Simulation summary

We ran DFT (r2SCAN) on CaZn (space group P6$_3$/mmc) and found that its density of electronic states g(E) within roughly 0.4 eV on either side of the Fermi level is 0.718 states/eV per atom.
When a Zr dopant on a Pu site (next to 6 B, 2 Pu and 12 Rh) in B$_4$Ir$_3$Pu$_2$Rh$_3$ (space group P6/mmm) (1/4 substitution) is calculated with PBEsol+SOC, the density of electronic states g(E) within roughly 0.4 eV on either side of the Fermi level is 0.861 states/eV per atom, the M$_{tot}$ per cell is 13.69 Bohr magnetons, the highest spin magnetic moment among all atomic sites is 4.453 Bohr magnetons and the highest atom-resolved orbital moment m$_L$ in absolute value is 3.199 Bohr magnetons.
We ran BEEF-vdW on an In dopant on a Ge site (site 2 of 2) in Ge$_4$Sn$_2$Te$_7$ (space group R-3m) (1/16 substitution) and found that its density of electronic states g(E) within roughly 0.4 eV on either side of the Fermi level is 0.432 states/eV per atom.
When P substituting for S in TiS (space group P63/mmc) (1 in 18) is calculated with DFT (r2SCAN), the density of electronic states g(E) within roughly 0.4 eV on either side of the Fermi level is 0.624 states/eV per atom.
We ran HISS on a neutral N interstitial in PdZn3 (space group C2/m) (32-atom cell) and found that its density of electronic states g(E) within roughly 0.4 eV on either side of the Fermi level is 0.212 states/eV per atom.
We ran r²SCAN+rVV10 on a neutral Ni monovacancy (next to 3 Au, 3 Bi, 2 In and 6 Ni) in AuBiInNi$_3$ (space group P3m1) (36-atom supercell) and found that its density of electronic states g(E) within roughly 0.4 eV on either side of the Fermi level is 0.537 states/eV per atom.
We ran GAM on Hf$_3$NaO$_6$ (space group Cm) and found that its density of electronic states g(E) within roughly 0.4 eV on either side of the Fermi level is 0.328 states/eV per atom.
We ran r²SCAN+rVV10 on CaGaLaSi (space group Amm2) and found that its density of electronic states g(E) within roughly 0.4 eV on either side of the Fermi level is 0.453 states/eV per atom.
We ran DFT-PBEsol on Mn substituting for Re (6-fold site) in TmRe2 (space group P63/mmc) (1 in 24) and found that its density of electronic states g(E) within roughly 0.4 eV on either side of the Fermi level is 2.668 states/eV per atom, its degree of spin polarisation around E$_F$ is -72.78 %, its M$_{tot}$ per cell is 17.52 Bohr magnetons and its highest spin magnetic moment among all atomic sites is 1.481 Bohr magnetons.
We ran DFT-PBEsol on AuIn$_2$Pd$_5$ (space group I4/mmm) (remark: doubtful) and found that its density of electronic states g(E) within roughly 0.4 eV on either side of the Fermi level is 0.512 states/eV per atom.
We ran TM on GeHfPd (space group P6$_3$mc) and found that its density of electronic states g(E) within roughly 0.4 eV on either side of the Fermi level is 0.258 states/eV per atom.
We ran DFT-PBEsol on a sheet of Hf$_2$S$_4$Se$_3$Ta$_2$Te and found that its density of electronic states g(E) within roughly 0.4 eV on either side of the Fermi level is 0.371 states/eV per atom and its mixing enthalpy ΔH$_{mix}$ with respect to HfTaS$_2$Se$_2$ and HfTaS$_2$Te$_2$ in the same 2D structure is 2.277 meV per atom.